w-AlN, carbon-for-nitrogen substitution, orientationally averaged, +5 charge state, C displaced on relaxation into an interstitial–vacancy-like pair, without phonon–carrier scattering; PBEsol (partly with r2SCAN force constants) + T-matrix and Boltzmann transport (remark: the same calculation in r2SCAN missed its lab check on dopants that give free carriers; the defect's scattering is probably a little low; rough, as it's largely extrapolated to long waves); lattice thermal conductivity at room temperature for a defect concentration of 1 × 10²¹ cm⁻³: 25.0 W/(m K)
beta-Si3N4, zinc-for-silicon substitution, charge q = 0, 2S = 2, direction-averaged; HSE06 (partly with r2SCAN force constants) + T-matrix and Boltzmann transport (remark: the same calculation in r2SCAN missed its lab check; leaves out scattering by the defect's spin or reorientation; may not be converged in the phonon mesh; rough, as it's largely extrapolated to long waves; this method makes the pure crystal's conductivity far too high; the force constants are rough); lattice thermal conductivity at room temperature for a defect concentration of 1 × 10²¹ cm⁻³: 23.8 W/(m K)
α-Ge, niobium on a lattice site, uncharged, 1 unpaired e⁻, niobium relaxed to a quasi-interstitial position beside the vacated site; r2SCAN + T-matrix and Boltzmann transport (remark: this method missed its lab check; leaves out scattering by the defect's spin or reorientation; rough, as its electronic state depends on the k-points); κ_ph (T = 300 K, n_def = 1 × 10¹⁷ cm⁻³): 60.2 W/(m K); lattice component of the thermal conductivity at room temperature with 1 × 10¹⁸ defects per cm³: 58.9 W/(m K); 300 K lattice thermal conductivity at a defect density of 1E19 cm-3: 49.9 W/(m K); lattice heat conductivity for 1 × 10²⁰ defects per cubic centimetre at room temperature: 27.2 W/(m K)
m-HfO2, phosphorus-for-oxygen substitution, 3-fold O site, q = -1, P relaxed off-site, 1e20 cm⁻³ defects, no phonon-carrier scattering, isotropic average; PBEsol (partly with r2SCAN force constants) + T-matrix and Boltzmann transport (remark: the same calculation in r2SCAN missed its lab check on dopants that give free carriers; the defect's scattering is probably a little low; the host's anharmonic force constants fit less well than usual); lattice thermal conductivity κ_L at room temperature including only the force-constant perturbation of the defect: 10.2 W/(m K)